First-principles data

Task: estimate the ωB97M-V/SMD//B3LYP-D4 result for the first intermediate in the aqueous oxidation of the Si-Si bond of SiH2(NH2)-SiH3 (a cluster model of silicon-rich nitride) by H2O2 (3 further explicit waters, etchant at 1 mol/L, multistep oxidation; at this point: with the bond whole).
Answer: Wiberg bond index of the Si–Si bond to the leaving group 0.96, IAO net charge q(Si) of the central atom 0.67 e and IAO-derived partial atomic charge on the Si being displaced 0.52 e

Q: What does RPBE on r2SCAN geometries give for chromium diffusing interstitially in V2AlC (vanadium aluminium carbide) (space group P63/mmc, No. 194) (remark: not checked against measurements)?
A: The migration energy in the (001) plane is 0.45 eV, the upper bound on the barrier to 3D long-range migration, E_m is 4.21 eV and the solution energy at the highest saddle point, relative to bulk Cr is 4.29 eV.

Task: estimate the ωB97X-D3(BJ) result for the gas-phase protonolysis Si(CH3)2(N(CH3)2)(NH2) + NH3 → Si(CH3)(N(CH3)2)(NH2)2 + CH4.
Answer: reaction entropy change ΔS at 298 K and a pressure of 1 bar -14.7 J/(mol K) and ΔZPE of reaction 1.2 kJ mol⁻¹

Task: estimate the DD-PBE0 on HSE06 geometries result for a substitutional niobium impurity at the silicon site (Nb(Si)) in zinc-blende Si0.5Ge0.5 (an ordered alloy, charge -1, spin 1, about Td symmetry, nucleus: Si with 4 Ge at 2.40 Å, 6.79 Å from the atom with the most spin, mean of 12 alike, the lower in isotropic coupling's size of 2 such).
Answer: ∫(ρ↑ − ρ↓) dV over the atom's Voronoi cell 0.001 electrons

Q: What does LAK on r2SCAN geometries give for an O atom (bonded to 2 In and 2 Zn at 1.96 to 2.27 Å) in In-Ga-Zn oxide (amorphous, 2:1:3 metal atomic ratio) (non-defective cell, melt-quench realization 5) (remark: such values missed their lab check; a learned potential made the glass)?
A: The nuclear quadrupole coupling constant C_Q of ¹⁷O is 3.12 MHz.

Q: What does r2SCAN ΔSCF give for a substitutional mercury impurity at the gallium site (Hg(Ga)) in zinc-blende gallium monophosphide (charge -1, atom: P with 3 Ga at 2.32 Å and 1 Hg at 2.49 Å, 2.5 Å from the defect) (remark: such values missed their lab check, which had only other elements; one k-point can split like atoms by about 0.3 eV)?
A: The P 2p core-level binding energy shift from the defect-free crystal is -0.62 eV, the P 2p BE shift due to initial-state effects, relative to the perfect lattice is -0.58 eV and the final-state relaxation contribution to the P 2p BE shift from the perfect-lattice value is -0.04 eV.

Task: estimate the r2SCAN+rVV10 result for a shorted capacitor of wurtzite AlN (0001) between Cr(001) electrodes (8 cation planes thick, bcc Cr strained to fit the film, abrupt single-domain model) (remark: this method missed its lab check; sensitive to spin; includes any change in the interface's bonding).
Answer: Δφ_Bn on switching P from pointing toward the electrode to pointing away from it -0.01 eV and effective electrode screening length (λ_eff) 0.000 Å

Task: estimate the ωB97M-V/SMD//B3LYP-D4 result for the aqueous cleavage of the Hf-N bond of Hf(NH2)3-NHHf(NH2)3 (a cluster model of a nitrogen-rich nitride of Hf) by H2O2 (keeping its O-O bond) (3 further explicit waters, etchant at 1 mol/L, a path on which the metal first binds the new group) (remark: this method missed its lab check; rough, as its top isn't a saddle; the metal has fewer neighbors than in many solids, so may react far more easily than its film; the metal may hold too few waters; ωB97M-V's barriers on metals are below measured ones; forms with a further bridge, which can be much lower, were left out).
Answer: lg(k/s⁻¹) per bond from Eyring theory at 25 °C and c(etchant) = 1 mol/L 3.6

Q: What does rev-vdW-DF2 give for the reaction Mo((CH3)3CN)2(N(CH3)2)2* → Mo((CH3)3CN)2(CH3NCH2)(N(CH3)2)* + H* on Mo(321) precovered with 3.0 N(CH3)2 per nm² (surface cell area 1.67 nm²) (remark: this method missed its lab check on clean surfaces' barriers; the program warned about an electronic state; an adsorbed state may be short-lived; further bonds break past the saddle)?
A: The activation barrier relative to the adsorbed reactant is 1.02 eV.

Q: What does HSE give for N_O + H near the interface of amorphous SiO2 on amorphous InGaZnO4 (in the amorphous InGaZnO4, 1.3 Å away from interface 1) (remark: one site in one model; the passivant doesn't stay bonded at the defect; this method missed its lab check)?
A: The A_iso(14N) of the atom with the highest spin population, q = +4 is 29.4 MHz.

Task: estimate the HSE06 ΔSCF on r2SCAN+rVV10 geometries result for a surface Al atom (bonded to 3 O, and to P of the adsorbate; 0.2 Å above the adsorbate-free surface's top heavy atom) beside intact adsorbed PCl3 on bare alpha-Al2O3 (0001) (areal coverage of 0.73 per square nanometer) (remark: its lab check passed, but had no case like this; its calibration, in a metal, may not carry over; at best metastable, as a reacted form is lower).
Answer: Al 2p3/2 binding energy (referenced to the vacuum level of the adsorbate-free surface, calibrated to one measured line) 78.39 eV

Task: estimate the r2SCAN with semicore states result for the 14 Ga atoms in In-Ga-Zn oxide (amorphous, 2:1:2 metal atomic ratio) (non-defective cell, melt-quench realization 6) (remark: such values missed their lab check; a learned potential made the glass).
Answer: mean absolute ⁷¹Ga quadrupolar coupling constant C_Q over all sites 20.2 MHz, site-averaged magnitude of the ⁷¹Ga NMR quadrupolar coupling C_Q (9 sites with 4 O in the first coordination shell) 18.1 MHz and site-averaged magnitude of the ⁷¹Ga NMR quadrupolar coupling C_Q (5 sites with 5 O in the first coordination shell) 24.0 MHz

Task: estimate the HSE result for a pair made of a substitutional hafnium impurity at the lanthanum site and a substitutional strontium impurity at the lanthanum site (Hf(La)–Sr(La)) in hexagonal lanthanum sesquioxide (space group P-3m1, No. 164) (charge +1, spin 1/2, about C1 symmetry, nucleus: O with 1 Hf at 2.01 Å and 3 La at 2.52 to 2.81 Å, part of the defect, 2.42 Å from the atom with the most spin) (remark: a lower, rearranged state exists).
Answer: PAW-sphere p spin population of the atom 0.195 electrons

Task: estimate the ωB97M-V//r2SCAN+rVV10 result for the reaction CH3* + H* → CH4(g) (recombinative desorption) at two bonded surface atoms (Ga-CH3 and As-H) on otherwise clean GaAs(110), strained by +1.5% in its plane (1.39 nm² cell) (remark: not checked against measurements).
Answer: energy of reaction to the separated products -0.05 eV, surface reaction energy excluding product desorption -0.27 eV and E_des of the gaseous product 0.22 eV

Task: estimate the r2SCAN+rVV10 result for the reaction Si2Cl6(g) → SiCl3* + SiCl3* (dissociative adsorption; the two halves go to opposite ends of two neighbouring dimers) at whichever two nearby dimer atoms give the lowest path (bare Ge and bare Ge) on clean (001) surface of germanium with 2×1 periodicity (2.56 nm² surface cell).
Answer: ΔZPE of reaction (separated reactants → product) 0.01 eV

Q: What does r2SCAN+rVV10 give for the band of the symmetric Si-O stretch of O bonded to two Si (mixed with the Si-C stretch of CH2 bonded to C and Si; skeletal bend at Si bonded to C and three O; one mode per cell) at the reacting site after the step O-H* + Si(nPr)(OMe)3 → O-Si(nPr)(OMe)2* + MeOH on OH-terminated α-cristobalite SiO2(101) with 4.9 single Si-OH groups per nm² (cell area 1.6 nm²) (remark: the product may have lower forms)?
A: The mean length of the bonds involved in the stretch is 1.615 Å and the Cartesian force constant of the bonded pair projected onto the bond axis is 26.3 eV/Å².